Calculated properties

compound  symmetry  case  functional  remark  result
InGaPSb  Pmm2, #25  [100] axis strained uniaxially by -1.5%  DFT-HSE06  -  wavenumber of the lowest-lying optical phonon at the Brillouin zone centre (negative if imaginary) 33.87 cm^-1
ScVO$_4$  Cmcm, #63  -  DFT-PBEsol  -  wavenumber of the lowest-lying optical phonon at the Brillouin zone centre (negative if imaginary) 131.3 cm^-1; ⟨ε$_∞$⟩ 4.482; directionally averaged long-wavelength refractive index 2.117
HgTlAlSeTe3  P1  -  HSEsol  -  wavenumber of the lowest-lying optical phonon at the Brillouin zone centre (negative if imaginary) 38.20 cm^-1
Nb$_2$MoZn  P4/mmm, #123  -  BEEF-vdW  -  wavenumber of the lowest-lying optical phonon at the Brillouin zone centre (negative if imaginary) 135.5 cm^-1
Y$_2$PdSn  Amm2, #38  -  DFT-HSE06  -  wavenumber of the lowest-lying optical phonon at the Brillouin zone centre (negative if imaginary) 77.37 cm^-1
Al$_4$AsSb$_3$  P3m1, #156  [0001] axis strained uniaxially by -1.5%  DFT-PBEsol  -  wavenumber of the lowest-lying optical phonon at the Brillouin zone centre (negative if imaginary) 37.97 cm^-1; average lattice thermal conductivity at 300 K 20.99 W m⁻¹ K⁻¹; lattice contribution to the thermal conductivity normal to the c axis at 300 K 22.95 W m⁻¹ K⁻¹; κ$_L$,c(300 K) 17.08 W m⁻¹ K⁻¹; lattice thermal conductivity (κ$_{xx}$ + κ$_{yy}$ + κ$_{zz}$)/3 at 300 K with one isotope per element 21.27 W m⁻¹ K⁻¹
Ti$_2$MoAlN$_2$  Imm2, #44  at a pressure of 16 GPa  PET-MAD-S 1.6 (machine-learned potential)  -  wavenumber of the lowest-lying optical phonon at the Brillouin zone centre (negative if imaginary) 200.8 cm^-1
TiSe$_2$  P6$_3$mc, #186  biaxially strained by +0.8% in the (0001) plane  optB88-vdW  -  wavenumber of the lowest-lying optical phonon at the Brillouin zone centre (negative if imaginary) 27.82 cm^-1
NbWSSe$_3$  P3m1, #156  biaxially strained by -1.6% in the (0001) plane  r2SCAN+D3(BJ)  -  wavenumber of the lowest-lying optical phonon at the Brillouin zone centre (negative if imaginary) 23.90 cm^-1
Ga$_3$P$_3$Te$_4$Se$_2$  P$\bar{1}$, #2  -  DFT-PBEsol  -  wavenumber of the lowest-lying optical phonon at the Brillouin zone centre (negative if imaginary) -123.9 cm^-1
Sr$_2$Hg$_4$AlInSi$_2$  C2, #5  -  PET-MAD-S 1.6 (machine-learned potential)  -  wavenumber of the lowest-lying optical phonon at the Brillouin zone centre (negative if imaginary) 21.18 cm^-1
Sr$_2$LaSbO$_6$  C2/m, #12  -  DFT-PBEsol  -  wavenumber of the lowest-lying optical phonon at the Brillouin zone centre (negative if imaginary) 69.20 cm^-1; ⟨ε$_∞$⟩ 4.097; directionally averaged long-wavelength refractive index 2.024
CsNbOBrCl$_3$  P1, #1  at the lattice parameters of CsVOBrCl$_3$  DFT-r2SCAN  -  wavenumber of the lowest-lying optical phonon at the Brillouin zone centre (negative if imaginary) 48.64 cm^-1
BeAg2SiO4  I-4, no. 82  -  MACE-MPA-0 (machine-learned potential)  -  wavenumber of the lowest-lying optical phonon at the Brillouin zone centre (negative if imaginary) 64.95 cm^-1
FeCo2Sb  I4/mmm  -1.5% biaxial strain in the (001) plane, other dimensions held  CHGNet 0.3.0 (machine-learned potential)  -  wavenumber of the lowest-lying optical phonon at the Brillouin zone centre (negative if imaginary) 70.31 cm^-1
Cd$_2$SnSiAs$_4$  I$\bar{4}$2m, #121  [100] axis strained uniaxially by +3.6%  DFT-r2SCAN  -  wavenumber of the lowest-lying optical phonon at the Brillouin zone centre (negative if imaginary) 49.12 cm^-1
In$_5$GaAs$_3$PSb$_2$  P1, #1  -  DFT-PBEsol  -  wavenumber of the lowest-lying optical phonon at the Brillouin zone centre (negative if imaginary) 39.90 cm^-1
PdNiP  P$\bar{6}$2m, #189  -  DFT-r2SCAN  -  wavenumber of the lowest-lying optical phonon at the Brillouin zone centre (negative if imaginary) 90.50 cm^-1
RbKLi$_2$Se$_2$  P4mm, #99  +3% (110) biaxial strain, out-of-plane dimension fixed  r2SCAN+D3(BJ)  -  wavenumber of the lowest-lying optical phonon at the Brillouin zone centre (negative if imaginary) 71.47 cm^-1; ⟨ε$_∞$⟩ 3.709; directionally averaged long-wavelength refractive index 1.926
Pd$_5$SnAs  P4/mmm, #123  -  DFT-PBEsol  -  wavenumber of the lowest-lying optical phonon at the Brillouin zone centre (negative if imaginary) 89.48 cm^-1; e-ph resistivity at 300 K (I ∥ ab) 20.04 uOhm cm; phonon resistivity ρ$_{ph}$ parallel to c at T = 300 K 16.79 uOhm cm; electron-phonon coupling parameter 0.304; electron mean free path (EMFP) at 300 K 8.834 nm
SrCaPt$_3$Zn  R3m, #160  [1$\bar{1}$00] axis strained uniaxially by -1.5%  DFT-r2SCAN  -  wavenumber of the lowest-lying optical phonon at the Brillouin zone centre (negative if imaginary) 73.99 cm^-1
NbAl  Fd$\bar{3}$m, #227  at the lattice parameters of WAl  DFT-r2SCAN  -  wavenumber of the lowest-lying optical phonon at the Brillouin zone centre (negative if imaginary) 232.5 cm^-1; electron-phonon coupling parameter 0.428; electron mean free path (EMFP) at 300 K 6.080 nm
InGa5PSb5  Pmm2  -  PET-OMat-S (machine-learned potential)  -  wavenumber of the lowest-lying optical phonon at the Brillouin zone centre (negative if imaginary) 34.89 cm^-1; average lattice thermal conductivity at 300 K 7.958 W m⁻¹ K⁻¹; lattice thermal conductivity (κ$_{xx}$ + κ$_{yy}$ + κ$_{zz}$)/3 at 300 K with one isotope per element 8.041 W m⁻¹ K⁻¹
BiCuO4  Cmmm  -  HISS  doubtful: it relaxed to a cell whose proportions differ from the given one's by over 8%  wavenumber of the lowest-lying optical phonon at the Brillouin zone centre (negative if imaginary) -460.4 cm^-1
AgNiIn$_2$Bi$_2$  F222, #22  -  PET-OMat-S (machine-learned potential)  -  wavenumber of the lowest-lying optical phonon at the Brillouin zone centre (negative if imaginary) 26.99 cm^-1
TiVSi  P4/nmm  -  PET-OMat-S (machine-learned potential)  -  wavenumber of the lowest-lying optical phonon at the Brillouin zone centre (negative if imaginary) 159.5 cm^-1
InYO$_2$  P6$_3$/mmc, #194  -  DFT-HSE06  -  wavenumber of the lowest-lying optical phonon at the Brillouin zone centre (negative if imaginary) 49.53 cm^-1
AuBr$_3$  R$\bar{3}$m, #166  -  PET-OMAD-S (machine-learned potential)  -  wavenumber of the lowest-lying optical phonon at the Brillouin zone centre (negative if imaginary) -44.52 cm^-1
Mg$_3$ZnO$_4$  Pmm2, #25  at a pressure of 8 GPa  DFT-PBEsol  -  wavenumber of the lowest-lying optical phonon at the Brillouin zone centre (negative if imaginary) 77.15 cm^-1; average lattice thermal conductivity at 300 K 34.16 W m⁻¹ K⁻¹; lattice thermal conductivity (κ$_{xx}$ + κ$_{yy}$ + κ$_{zz}$)/3 at 300 K with one isotope per element 35.67 W m⁻¹ K⁻¹
NbP$_2$  C2/m, #12  ε = +3.6% along [010], all other strain components zero  DFT-PBEsol  -  wavenumber of the lowest-lying optical phonon at the Brillouin zone centre (negative if imaginary) 160.6 cm^-1
PdAuIn$_2$  P$\bar{3}$m1, #164  biaxially strained by +3% in the (0001) plane  DFT-r2SCAN  -  wavenumber of the lowest-lying optical phonon at the Brillouin zone centre (negative if imaginary) 73.09 cm^-1
CdGa$_4$Bi$_4$Te  R3m, #160  +3% (11$\bar{2}$0) biaxial strain, out-of-plane dimension fixed  DFT-PBEsol  -  wavenumber of the lowest-lying optical phonon at the Brillouin zone centre (negative if imaginary) 21.81 cm^-1